Calculated properties

## PtAl2 [Fm-3m], Os on Al's site
r²SCAN results
q$_{Bader}$(Os): -0.33 e
local magnetic moment on Os: 0 μ_B
defect relaxation volume: -0.9 Å³
shortest osmium-platinum distance: 2.57 Å
shortest osmium-aluminum distance: 2.92 Å

## ordered inverse spinel Zn$_2$SnO$_4$ [P4$_1$22, tetragonal], Pd substitutional on Zn, at the 4a Wyckoff position, CN = 6 (O), d$_{avg}$ = 2.13 Å, Δμ$_i$ = 0 for all exchanged species, referenced to the pure elements
HSE results
remark: a hybrid suits this metal reservoir poorly; not checked against measurements
formation energy for E$_F$ in the middle of the band gap: 2.47 eV
lowest-formation-energy charge state at midgap: 2 e
formation energy at the VBM for charge state +2: -0.84 eV
formation energy at the VBM for charge state +1: 0.83 eV
formation energy at the VBM for charge state 0: 3.43 eV

## a-GaZnO (Ga:Zn = 5:1), Zn atom (bonded to 5 O at 1.95 to 2.27 Å), no defects, quench #6
r²SCAN results
remark: such values missed their lab check; a learned potential made the glass
QCC C_Q for Zn-67: 31.5 MHz
quadrupole asymmetry parameter η: 0.12

## a-InGaO (In:Ga = 1:5), 14 O atoms (those within 4 Å of the defect) at an O vacancy (charge 0; the missing O was bonded to 1 In and 2 Ga; nearest metals Ga at 1.5 Å, In at 1.8 Å, Ga at 2.3 Å, Ga at 3.2 Å and Ga at 3.4 Å)
r²SCAN results
remark: not checked against measurements; a learned potential made the glass
mean initial-state ΔE$_B$(O 1s) relative to the same atoms with no defect: 0.01 eV

## NiAl [Pm$\bar{3}$m, cubic], Mn substitutional on Al, structure type: CsCl, supercell size: 108 sites
r²SCAN results
remark: not checked against measurements; the lone C has another site of nearly the same energy
site preference energy (by which it's more stable than Mn on Ni's site, with the chemical potentials of the host's elements equally far below the pure elements'): 0.54 eV

## amorphous HfO$_2$ with 6.7 OH groups/nm², surface Hf atom (bonded to 6 O, and to N of the adsorbate; 3.1 Å below the adsorbate-free surface's top heavy atom) beside the adsorbed product of the step O-H* + O-Hf(NMe2)3* → (O)2Hf(NMe2)2* + HNMe2 (earlier: Hf(NMe2)4 binds at O-H and loses NMe2 as HNMe2), coverage 0.84 × 10¹⁴ cm⁻²
r2SCAN+rVV10 results
remark: one small patch, and a learned potential made the glass; the product may have lower forms
shortest Hf–O bond: 2.01 Å
longest Hf–O bond length: 2.35 Å
bond length between surface Hf and adsorbate N: 2.32 Å

## AlN(10-10), with one OH on each top Al and one H on each top N, gain peak (mostly the O-H stretch of hydrogen-bonded OH bonded to Al) in the infrared difference spectrum (after less before, reacting groups only, field normal to the surface, 20 cm-1 line width) of the step O-H* + SiMe3(NMe2) → O-SiMe3* + HNMe2, 0.9 nm² cell
r2SCAN+rVV10 results
remark: not checked against measurements; the product may have lower forms
ΔI$_{IR}$ gained per cell (equal-height single line): 4.8 km/mol

## wurtzite GaN [P63mc], Li on Ga's site next to a vacancy of N, charge 0, spin 1/2, about Cs symmetry, nucleus: Ga with 4 N at 1.93 to 1.98 Å, 3.09 Å from the atom with the most spin, mean of 2 alike
PBEsol on HSE06 geometries results
remark: this charge is never the stable one
⁶⁹Ga nuclear quadrupole coupling eQV_zz/h: 10.5 MHz
net spin within the atom's Voronoi cell: 0.006 electrons

## amorphous In-Zn oxide (In:Zn = 5:1), O atom (bonded to 3 In; 3.80 Å from the defect) at an O vacancy (charge 0; the missing O was bonded to 3 In; nearest metals In at 1.8 Å, In at 1.9 Å, In at 2.4 Å, Zn at 3.0 Å and In at 3.8 Å)
LAK on r2SCAN geometries results
remark: such values missed their lab check; a learned potential made the glass
¹⁷O quadrupolar coupling constant C_Q: 2.56 MHz

## amorphous In-Ga-Zn-O (In:Ga:Zn = 2:1:3), O atom (neighbours Zn at 1.90 Å (which has 4 O), Zn at 1.92 Å (5 O), In at 2.17 Å (6 O), Zn at 2.50 Å (5 O)), defect-free quenched configuration #1, spectral broadening 1 eV, measured ZnO peak used as the energy calibration standard
r2SCAN with a full core hole results
remark: not checked against measurements; a learned potential made the glass
O K-edge absorption cross section at the 1st of 4 peaks: 0.70 Mb
σ$_{peak}$ (O K-edge, 2nd of 4 peaks): 0.69 Mb
σ$_{peak}$ (O K-edge XAS, peak 3 of 4): 0.80 Mb
σ$_{abs}$ at the 4th of 4 O K-edge maxima: 0.39 Mb

## SiH$_2$Cl$_2$* → SiH$_2$Cl* + Cl* on NbSi$_2$(10$\bar{1}$2), Si-terminated, 3.9 N(CH$_3$)$_2$ nm⁻² precoverage, slab cell with a surface area of 1.53 nm²
RPBE//rev-vdW-DF2 results
remark: the barrier may be far too high, as the path may not begin at the reactant's lowest pose; the layer rearranges into a higher form than its reference, and a lower one may exist; getting through the layer probably has a higher barrier; the saddle is mainly another motion than the bond's breaking; it binds differently on the clean surface; further bonds break past the saddle
transition-state destabilisation relative to the clean surface, both energies referenced to the gas (positive = less stable): 1.29 eV

## interstitial H near the interface of amorphous Al2O3 on SnO(001), 0.2 Å deep on the SnO side of interface 1, q = +1 bonds to 1 O, q = -1 bonds to 1 Sn
HSE06+D3(BJ) results
remark: one site in one model; one charge is only metastable; this method missed its lab check
+1/0 trap level above the SnO valence band edge: 1.75 eV
trap depth below the SnO conduction band edge, +1/0 transition: -1.50 eV
trap energy E$_T$ − E$_V$ for the +1/0 transition, with respect to the a-Al$_2$O$_3$ valence band: 4.74 eV
E$_{CBM}$(a-Al$_2$O$_3$) − ε(+1/0): 0.70 eV
+1/-1 trap level above the SnO valence band edge: 0.66 eV
trap depth below the SnO conduction band edge, +1/-1 transition: -0.41 eV

## amorphous In-Ga-Zn-O (In:Ga:Zn = 4:1:1), O atom (bonded to 2 In and 2 Zn; 3.08 Å from the defect) at interstitial H (charge -1; as a hydroxyl; nearest metals Zn at 2.3 Å, In at 2.6 Å, In at 2.6 Å, Zn at 2.9 Å and In at 3.0 Å)
r²SCAN results
remark: not checked against measurements; a learned potential made the glass; it may ionize in a larger cell; metals trap two of the electrons, and in HSE06 such forms are almost never as stable as charge +1; without the cell's charged background, about 0.2 eV higher per unit of positive charge; with the core hole its sign may differ
initial-state chemical shift of the O 1s binding energy from its mean in the defect-free film: 0.36 eV
initial-state ΔBE(O 1s) vs. the same atom without the defect: 0.09 eV

## ZrN(100) slab, initially bare, with F surface coverage of 4.8 atoms per square nanometre, reaction 1/2 F2(g) → F(surface), 0.84 nm² slab cell
rev-vdW-DF2//r2SCAN+rVV10 results
remark: not checked against measurements
integral reaction energy at this coverage, averaged from zero coverage: -4.81 eV
average reaction energy from 2.4 per nm² to this coverage: -4.73 eV

## a-InGaO (In:Ga = 2:1), In atom (bonded to 5 O; 3.62 Å from the defect) at an O vacancy with one H 4.1 Å away (charge -1; as H on metal; the missing O was bonded to 1 In and 2 Ga; the metals nearest to the vacant site are In at 1.6 Å, In at 1.6 Å, In at 2.9 Å, In at 3.2 Å and Ga at 3.5 Å)
r²SCAN results
remark: not checked against measurements; a learned potential made the glass; metals trap two of the electrons, and in HSE06 such forms are almost never as stable as charge +1; without the cell's charged background, about 0.2 eV higher per unit of positive charge; with the core hole its sign may differ
initial-state chemical shift of the In 1s binding energy from its mean in the defect-free film: 0.01 eV
initial-state ΔBE(In 1s) vs. the same atom without the defect: -0.14 eV

## I⁻ coordination to aqueous [Pt(H$_2$O)$_4$]²⁺ forming [PtI(H$_2$O)$_3$]⁺ and releasing H$_2$O
ωB97M-V/C-PCM//B3LYP-D4 with no outer waters results
remark: the same calculation in ωB97M-V/SMD missed its lab check
log10 of the association constant at 25 °C: 17.5